Relaxed structures from a DFT study of O on C's site near the interface of SiO2 on the polar faces of 4H-SiC

They can include metastable forms and reference structures, such as a clean host or a free molecule. Learned potentials proposed many of the starting structures, and made any amorphous part.

A periodic cell (C90H8O64Si120, charge +1, net moment 1 μB), relaxed in HSE06:
282
Lattice="11.0972 0 0 -0.4268 11.089 0 -0.8096 0.6209 25.9901" pbc="T T T"
C 4.055 4.654 0.506
C 3.165 7.648 0.632
C 7.962 1.069 0.743
C 4.934 1.654 0.66
C 0.967 5.323 0.731
C 6.153 6.885 0.708
C 8.273 9.053 0.715
C 10.849 0.137 0.78
C 1.885 2.404 0.773
C 10.011 3.074 0.803
C 7.031 3.914 0.787
C 9.184 6.092 0.814
C 0.182 8.314 0.816
C 5.303 9.84 0.794
C 2.316 10.585 0.772
Si 3.627 2.92 1.239
Si 2.75 5.875 1.173
Si 5.733 5.152 1.294
Si 4.873 8.109 1.336
Si 7.034 10.35 1.278
Si 1.458 0.685 1.391
Si 6.596 2.199 1.358
Si 0.605 3.602 1.393
Si 8.736 4.344 1.396
Si -0.226 6.609 1.443
Si 7.852 7.344 1.355
Si 1.895 8.843 1.35
Si 9.981 9.523 1.386
Si 4.033 11.066 1.371
Si 9.633 1.388 1.508
C 2.753 5.869 3.129
C 6.597 2.177 3.245
C 3.623 2.924 3.169
C 5.729 5.138 3.199
C 7.877 7.345 3.24
C 4.879 8.098 3.223
C 1.908 8.831 3.24
C 7.037 10.338 3.199
C 1.471 0.693 3.271
C 9.605 1.412 3.343
C 0.621 3.634 3.272
C 8.738 4.384 3.27
C -0.218 6.598 3.298
C 10.002 9.546 3.269
C 4.037 11.061 3.251
Si 5.313 3.414 3.841
Si 2.344 4.153 3.819
Si 4.45 6.368 3.822
Si 6.593 8.597 3.836
Si 6.175 0.455 3.862
Si 3.188 1.205 3.857
Si 0.215 1.92 3.924
Si 8.303 2.66 3.889
Si 10.448 4.87 3.893
Si 7.439 5.621 3.853
Si 1.501 7.098 3.852
Si 9.583 7.829 3.89
Si 3.61 9.332 3.867
Si 0.622 10.051 3.883
Si 8.728 10.775 3.902
C 5.32 3.411 5.744
C 2.349 4.157 5.732
C 7.448 5.624 5.748
C 4.459 6.373 5.731
C 6.594 8.593 5.74
C 6.177 0.445 5.758
C 3.191 1.201 5.763
C 0.21 1.923 5.801
C 8.307 2.661 5.77
C 10.45 4.878 5.773
C 1.5 7.103 5.752
C 9.589 7.834 5.775
C 3.613 9.332 5.766
C 0.628 10.056 5.781
C 8.729 10.78 5.786
Si 1.491 0.694 6.401
Si 9.587 1.422 6.38
Si 6.597 2.169 6.364
Si 3.618 2.926 6.373
Si 0.648 3.657 6.374
Si 8.736 4.391 6.366
Si 5.736 5.142 6.355
Si 2.769 5.874 6.378
Si -0.209 6.607 6.369
Si 7.869 7.355 6.36
Si 4.89 8.096 6.37
Si 1.914 8.826 6.389
Si 10.017 9.557 6.398
Si 7.02 10.304 6.394
Si 4.044 11.055 6.383
C 6.601 2.164 8.248
C 8.744 4.39 8.248
C 5.736 5.148 8.243
C -0.201 6.614 8.249
C 7.868 7.364 8.241
C 1.493 0.697 8.3
C 9.589 1.419 8.255
C 3.621 2.925 8.272
C 0.655 3.658 8.255
C 2.767 5.875 8.281
C 4.893 8.098 8.275
C 1.919 8.829 8.29
C 10.021 9.563 8.287
C 7.021 10.31 8.295
C 4.047 11.057 8.291
Si 10.051 3.135 8.84
Si 7.006 3.897 8.823
Si 9.173 6.148 8.82
Si 7.888 0.95 8.905
Si 4.901 1.705 8.896
Si 1.921 2.433 8.911
Si 4.044 4.645 8.907
Si 1.062 5.376 8.905
Si 6.171 6.866 8.892
Si 3.197 7.595 8.92
Si 0.21 8.331 8.904
Si 8.306 9.075 8.9
Si 5.317 9.814 8.919
Si 2.346 10.551 8.913
Si -0.654 11.294 8.902
C 10.065 3.118 10.704
C 7 3.892 10.676
C 9.172 6.155 10.669
C 7.895 0.953 10.822
C 4.909 1.723 10.814
C 1.924 2.436 10.821
C 4.05 4.647 10.818
C 1.06 5.366 10.816
C 6.167 6.871 10.796
C 3.201 7.589 10.832
C 0.214 8.328 10.801
C 8.304 9.075 10.8
C 2.361 10.553 10.834
C -0.652 11.299 10.797
C 5.309 9.823 10.86
Si 8.75 4.388 11.083
Si 1.485 0.703 11.387
Si 9.608 1.452 11.449
Si 6.638 2.213 11.42
Si 0.613 3.644 11.445
Si 5.782 5.127 11.388
Si -0.248 6.586 11.391
Si 7.889 7.327 11.387
Si 1.92 8.808 11.447
Si 10.025 9.568 11.392
Si 7.036 10.31 11.43
Si 4.059 11.102 11.353
Si 3.614 2.946 11.47
Si 2.767 5.863 11.455
Si 4.89 8.08 11.498
C 8.753 4.358 12.807
O 4.571 0.322 13.159
C 1.532 0.664 13.242
C 5.834 5.091 13.272
C -0.293 6.535 13.288
C 7.9 7.292 13.281
C 1.871 8.759 13.325
C 10.017 9.577 13.261
C 6.986 10.301 13.325
C 9.612 1.46 13.438
C 6.659 2.217 13.361
C 3.606 2.947 13.444
C 0.575 3.626 13.395
C 2.782 5.851 13.359
C 4.909 8.027 13.448
Si 10.205 4.802 13.836
Si 7.654 5.453 13.791
Si 9.598 7.826 13.839
Si 6.229 0.513 13.927
Si 3.174 1.21 13.91
Si 8.393 2.908 13.87
Si 4.549 6.265 13.945
Si 1.399 7.032 13.914
Si 0.632 10.032 13.881
Si 8.733 10.788 13.935
Si 0.268 1.875 13.996
Si 5.376 3.435 13.959
Si 2.247 4.196 14.035
Si 6.65 8.527 13.976
Si 3.484 8.988 14.279
C 8.737 4.421 15.128
H 1.236 7.037 15.365
O 5.896 0.445 15.493
O 3.054 0.92 15.507
O 9.547 7.954 15.466
O 0.693 10.195 15.518
O 0.542 1.652 15.644
O 5.532 3.595 15.588
O 4.731 6.085 15.574
O 6.992 8.564 15.594
O 8.722 10.513 15.557
O 1.98 4.408 15.651
O 3.17 8.523 15.802
Si 8.492 8.999 16.128
Si 1.611 0.501 16.2
H 8.721 4.455 16.213
Si 5.143 4.846 16.544
Si 6.122 0.662 17.097
H 10.419 1.794 17.098
Si 2.338 4.937 17.147
O 7.417 1.605 17.276
O 2.291 6.536 17.305
Si 2.95 8.007 17.317
O 3.845 4.424 17.407
O 4.84 1.43 17.72
O 6.211 5.239 17.676
O 8.754 8.926 17.689
O 5.874 10.272 17.741
O 1.336 11.423 17.789
O 9.989 1.497 17.905
O 4.42 8.005 17.969
O 1.961 8.952 18.167
Si 8.558 2.074 18.337
O 1.441 4.287 18.314
O 8.629 3.705 18.427
O 8.928 6.42 18.662
Si 5.519 8.965 18.652
Si 8.391 7.934 18.913
O 6.779 8.02 18.992
Si 1.471 10.271 18.966
Si 4.564 2.139 19.16
Si 5.867 4.969 19.279
O 3.008 2.481 19.38
O 5.489 3.41 19.415
Si 8.684 4.995 19.419
O 8.149 1.398 19.745
Si 1.856 3.548 19.708
O 0.038 10.092 19.667
H 4.815 5.843 19.789
O 4.92 9.491 20.039
O 7.234 5.163 20.119
O 5.032 1.061 20.248
O 9.071 8.539 20.231
O 2.542 10.588 20.154
O 0.53 2.826 20.28
O 9.819 4.745 20.529
Si 4.083 10.696 20.685
Si 10.068 9.671 20.808
O 2.371 4.593 20.861
Si 8.622 1.121 21.263
Si -0.541 3.518 21.294
O 9.181 10.924 21.308
O 9.468 2.424 21.735
O 1.044 6.669 21.755
O -0.232 9 22.046
O 7.3 0.908 22.183
Si 1.615 5.206 22.168
O 4.49 10.649 22.247
O 0.356 4.197 22.481
Si 0.204 7.627 22.753
Si 5.596 11.513 23.075
O 9.975 6.798 23.218
O 2.51 5.448 23.497
O 5.201 1.564 23.835
O 1.164 7.925 24.028
O 8.821 4.486 24.132
O 9.753 2.059 24.341
O 4.155 3.718 24.252
O 5.051 6.026 24.31
O 3.936 8.226 24.284
O 6.676 8.266 24.302
O 2.365 10.143 24.347
O 6.159 10.668 24.316
O 2.617 1.617 24.39
O 8.706 10.403 24.359
O -0.007 11.277 24.352
Si 9.589 5.896 24.493
Si 3.67 5.184 24.604
Si 4.079 2.221 24.764
Si 5.311 7.541 24.83
Si 2.437 8.59 24.77
Si 7.314 9.692 24.851
Si 1.492 11.352 24.919
Si 9.626 11.655 24.907
Si 8.79 3.145 25.069
O -0.1 5.688 25.311
O 7.44 2.167 25.358
O 8.56 6.793 25.374
H 0.993 3.032 25.669
H 6.251 4.52 25.682
H -0.648 8.891 25.711
H 4.463 10.473 25.692

A periodic cell (C90H8O64Si120), relaxed in HSE06:
282
Lattice="11.0972 0 0 -0.4268 11.089 0 -0.8096 0.6209 25.9901" pbc="T T T"
C 4.066 4.644 0.505
C 3.176 7.637 0.631
C 7.975 1.056 0.744
C 4.944 1.645 0.661
C 0.979 5.31 0.734
C 6.164 6.874 0.706
C 8.283 9.043 0.708
C 10.861 0.126 0.777
C 1.897 2.393 0.774
C 10.024 3.062 0.802
C 7.044 3.903 0.784
C 9.196 6.08 0.815
C 0.194 8.302 0.814
C 5.316 9.83 0.79
C 2.328 10.573 0.771
Si 3.638 2.91 1.244
Si 2.762 5.864 1.177
Si 5.745 5.141 1.294
Si 4.886 8.099 1.336
Si 7.046 10.338 1.282
Si 1.47 0.674 1.393
Si 6.609 2.188 1.359
Si 0.618 3.59 1.399
Si 8.749 4.333 1.399
Si -0.213 6.597 1.446
Si 7.864 7.333 1.353
Si 1.907 8.832 1.353
Si 9.993 9.512 1.385
Si 4.045 11.055 1.372
Si 9.646 1.377 1.511
C 2.767 5.86 3.128
C 6.613 2.168 3.242
C 3.637 2.915 3.169
C 5.744 5.128 3.195
C 7.893 7.335 3.235
C 4.894 8.088 3.219
C 1.923 8.821 3.24
C 7.053 10.328 3.197
C 4.052 11.052 3.248
C 1.487 0.682 3.27
C 9.623 1.403 3.342
C 0.636 3.623 3.273
C 8.754 4.374 3.268
C -0.202 6.588 3.298
C 10.019 9.536 3.266
Si 5.328 3.405 3.844
Si 2.359 4.144 3.825
Si 4.465 6.357 3.823
Si 6.609 8.587 3.836
Si 6.19 0.445 3.864
Si 3.204 1.195 3.862
Si 0.233 1.91 3.931
Si 8.32 2.65 3.892
Si 10.465 4.861 3.897
Si 7.455 5.611 3.854
Si 1.517 7.091 3.86
Si 9.6 7.82 3.893
Si 3.625 9.323 3.87
Si 0.639 10.042 3.889
Si 8.746 10.765 3.903
C 5.336 3.402 5.74
C 2.366 4.15 5.732
C 7.464 5.615 5.744
C 4.474 6.363 5.725
C 6.612 8.584 5.733
C 6.196 0.437 5.752
C 3.21 1.193 5.762
C 0.233 1.913 5.806
C 8.328 2.652 5.767
C 10.47 4.87 5.774
C 1.52 7.099 5.757
C 9.608 7.826 5.774
C 3.632 9.325 5.762
C 0.65 10.049 5.783
C 8.752 10.772 5.779
Si 1.516 0.684 6.419
Si 9.609 1.413 6.386
Si 6.616 2.161 6.365
Si 3.634 2.917 6.38
Si 0.668 3.648 6.384
Si 8.755 4.383 6.368
Si 5.751 5.134 6.357
Si 2.787 5.866 6.387
Si -0.189 6.601 6.375
Si 7.886 7.347 6.36
Si 4.907 8.085 6.368
Si 1.937 8.825 6.406
Si 10.039 9.551 6.402
Si 7.042 10.297 6.388
Si 4.063 11.047 6.391
C 6.622 2.159 8.238
C 8.765 4.385 8.242
C 5.749 5.141 8.239
C 7.886 7.356 8.234
C 1.525 0.685 8.317
C 9.614 1.411 8.256
C 3.636 2.915 8.269
C 0.676 3.65 8.261
C 2.786 5.868 8.287
C -0.179 6.611 8.25
C 4.91 8.086 8.259
C 1.946 8.834 8.306
C 10.048 9.559 8.283
C 7.051 10.302 8.273
C 4.075 11.05 8.284
Si 10.07 3.129 8.844
Si 7.024 3.894 8.817
Si 9.192 6.144 8.819
Si 7.906 0.942 8.898
Si 4.921 1.695 8.901
Si 1.942 2.422 8.931
Si 4.059 4.629 8.918
Si 1.08 5.369 8.914
Si 6.185 6.861 8.891
Si 3.217 7.591 8.93
Si 0.236 8.33 8.912
Si 8.333 9.067 8.892
Si 5.347 9.804 8.903
Si -0.624 11.287 8.917
Si 2.396 10.556 8.971
C 10.079 3.115 10.703
C 7.022 3.906 10.659
C 9.191 6.155 10.664
C 7.907 0.946 10.803
C 4.943 1.737 10.785
C 1.941 2.426 10.84
C 4.059 4.625 10.83
C 1.073 5.36 10.822
C 6.177 6.867 10.794
C 3.217 7.588 10.84
C 0.241 8.328 10.802
C 8.346 9.06 10.78
C 5.377 9.792 10.786
C -0.62 11.294 10.808
C 2.446 10.572 10.909
Si 8.766 4.39 11.078
Si 1.523 0.696 11.445
Si 9.612 1.444 11.44
Si 6.65 2.23 11.399
Si 5.79 5.125 11.385
Si -0.233 6.588 11.393
Si 7.901 7.324 11.381
Si 10.049 9.563 11.397
Si 7.074 10.285 11.403
Si 3.64 2.9 11.493
Si 0.626 3.634 11.457
Si 2.784 5.854 11.458
Si 4.91 8.107 11.479
Si 1.943 8.827 11.462
Si 4.262 11.12 11.505
C 8.75 4.366 12.8
C 1.442 0.683 13.305
C 6.656 2.245 13.317
C 5.81 5.111 13.268
C -0.303 6.53 13.289
C 7.887 7.289 13.276
C 1.823 8.747 13.336
C 10.009 9.568 13.268
C 7.041 10.277 13.285
C 9.561 1.463 13.403
C 0.562 3.619 13.41
C 2.784 5.831 13.362
C 3.618 2.833 13.472
C 4.868 8.132 13.451
Si 6.167 0.476 13.712
Si 8.362 2.907 13.845
Si 10.194 4.801 13.836
Si 7.64 5.453 13.782
Si 9.585 7.823 13.837
Si 5.366 3.422 13.949
Si 4.538 6.32 13.933
Si 1.388 7.019 13.909
Si 0.592 10.042 13.913
Si 8.718 10.787 13.92
Si 0.171 1.876 14.002
Si 2.254 4.152 14.041
Si 6.649 8.555 13.958
Si 3.039 1.123 14.136
Si 3.398 9.12 14.214
O 3.466 10.768 14.165
C 8.722 4.417 15.117
O 5.983 0.496 15.367
H 1.24 7.04 15.36
O 9.541 7.952 15.467
O 5.527 3.636 15.579
O 4.743 6.151 15.56
O 6.993 8.572 15.582
O 0.685 10.241 15.555
O 8.726 10.52 15.551
O 2.742 1.299 15.729
O 0.241 1.623 15.67
O 1.977 4.425 15.65
O 3.213 8.695 15.765
Si 8.488 9.009 16.117
H 8.702 4.446 16.202
Si 1.39 0.589 16.29
Si 5.152 4.902 16.516
Si 6.125 0.685 16.968
H 10.265 1.717 17.044
Si 2.347 5.016 17.116
O 2.302 6.623 17.216
Si 2.954 8.099 17.247
O 7.392 1.647 17.256
O 3.852 4.512 17.395
O 4.833 1.418 17.64
O 5.881 10.301 17.649
O 6.221 5.295 17.651
O 8.758 8.937 17.684
O 9.939 1.523 17.933
O 4.411 8.051 17.922
O 1.127 11.458 17.874
O 1.965 9.022 18.126
Si 8.504 2.094 18.343
O 1.452 4.41 18.311
O 8.587 3.723 18.448
Si 5.512 9.021 18.582
O 8.901 6.435 18.667
Si 8.363 7.951 18.901
O 6.753 8.06 18.957
Si 1.417 10.282 18.978
Si 4.554 2.157 19.061
Si 5.849 4.987 19.238
O 3.001 2.534 19.282
O 5.499 3.417 19.322
Si 8.649 5.016 19.428
Si 1.867 3.602 19.663
O 0.018 10.007 19.711
O 8.1 1.416 19.756
H 4.782 5.835 19.758
O 4.906 9.562 19.964
O 7.194 5.189 20.119
O 4.984 1.112 20.201
O 0.534 2.882 20.227
O 2.506 10.618 20.151
O 9.009 8.532 20.25
O 9.785 4.765 20.541
Si 4.061 10.742 20.637
Si 10.022 9.643 20.834
O 2.395 4.602 20.855
Si 8.614 1.133 21.255
Si -0.539 3.536 21.263
O 9.156 10.922 21.306
O 9.496 2.419 21.71
O 1.053 6.675 21.756
O -0.291 8.982 22.087
O 7.302 0.938 22.195
Si 1.627 5.208 22.157
O 4.49 10.682 22.198
O 0.366 4.2 22.456
Si 0.199 7.613 22.763
Si 5.595 11.513 23.058
O 9.984 6.763 23.219
O 2.516 5.443 23.493
O 5.205 1.548 23.85
O 1.166 7.917 24.032
O 8.827 4.466 24.132
O 4.154 3.706 24.247
O 9.767 2.046 24.335
O 5.057 6.013 24.307
O 3.943 8.212 24.281
O 6.687 8.247 24.302
O 2.376 10.131 24.345
O 6.155 10.637 24.281
O 2.621 1.605 24.392
O 8.707 10.398 24.355
O 0.002 11.258 24.352
Si 9.599 5.872 24.498
Si 3.674 5.173 24.602
Si 4.081 2.211 24.77
Si 5.319 7.527 24.829
Si 2.445 8.578 24.771
Si 7.316 9.682 24.843
Si 1.5 11.338 24.921
Si 9.635 11.643 24.905
Si 8.803 3.127 25.071
O -0.088 5.669 25.314
O 7.457 2.146 25.357
O 8.573 6.775 25.374
H 1.005 3.023 25.67
H 6.266 4.51 25.68
H -0.633 8.878 25.71
H 4.478 10.465 25.688
